Cs$_2$MgI$_3$Cl in Immm by DFT (PBEsol) -> static dielectric constant ε$_0$ 8.8
ordered Hf$_{1.5}$Ti$_{0.5}$Rh in P4mm, (001) in-plane biaxial strain of -2.25%, no out-of-plane cell relaxation by DFT (PBEsol) -> density of states within about 0.2 eV of the Fermi energy 0.614 states/eV per atom, E$_{strained}$ − E$_{unstrained}$ 21.68 meV/atom, average in-plane stress (tensile positive) -9.254 GPa
Ru$_2$CuAl$_3$ in P4/mmm by SevenNet-l3i5 (machine-learned potential) -> bulk modulus 149 GPa
Ba$_3$SrTa$_2$O$_9$ in P6$_3$/m by DFT (r2SCAN) -> static dielectric constant ε$_0$ 19.6
Ru$_3$Sb$_2$ in P$\bar{3}$m1 by hybrid DFT (HSE06) -> atomic volume 17.4 Å³ per atom
Rb$_2$Sn$_2$SbBi in Cm by DFT (r2SCAN) -> atomic volume 40.1 Å³ per atom
AlGeTe in R$\bar{3}$m by rev-vdW-DF2 (remark: without LO-TO splitting) -> top zone-centre optical mode 392 cm-1
MgCd2Zn4O7 in Cm, +1% biaxial strain in the (001) plane, other dimensions held by PBE0 -> calculated E$_{gap}$ 2.80 eV
Ba3NiO4 in R-3c, +2.4% uniaxial strain along [11-20] by MACE-MPA-0+D3(BJ) (machine-learned potential) -> E$_{strained}$ − E$_{unstrained}$ 2.999 meV/atom, uniaxial normal stress (compression negative) 2.035 GPa
BaYAgSSe$_2$ in Cmcm by DFT (PBEsol) -> static dielectric constant ε$_0$ 16.3
Be$_2$Zn$_3$SSe$_4$ in R3m, at 4 GPa by DFT (r2SCAN) -> static dielectric constant ε$_0$ 8.2
Co$_2$AlSi$_2$ in P$\bar{3}$m1, (10$\bar{1}$0) in-plane biaxial strain of +1.5%, no out-of-plane cell relaxation by hybrid DFT (HSE06) (remark: without LO-TO splitting) -> top zone-centre optical mode 408 cm-1
CuTaSn in P6$_3$/mmc by DFT (PBEsol) (remark: without LO-TO splitting) -> top zone-centre optical mode 207 cm-1
SnGeSi$_2$O$_8$ in P2/m by PBE0 -> calculated minimum direct band gap 5.327 eV
Mg$_2$Mn$_5$Se$_2$Te$_5$ in R3m by SevenNet-0 (machine-learned potential) (remark: not the ground state) -> bulk modulus 42 GPa
Rb$_2$K$_2$Sr$_3$CaP$_4$ in Fmm2 by MACE-MPA-0+D3(BJ) (machine-learned potential) (remark: without LO-TO splitting) -> top zone-centre optical mode 242 cm-1